DFT-r2SCAN gives Sr2Au2Zn3Si3 in C2 an enthalpy of formation of -0.38 eV/atom. PET-MAD-S 1.6 (machine-learned potential) predicts that hexagonal Y-Au-Ga compound YAu2Ga3 in P6/mmm has an enthalpy of formation of -0.47 eV/atom. r²SCAN+D3(BJ)-ATM gives monoclinic Zn2HgSSe2 in Cm an enthalpy of formation of -0.67 eV/atom. r²SCAN+SOC gives hexagonal ordered MoAs0.4P0.6 in P-6m2 an enthalpy of formation of -0.53 eV/atom.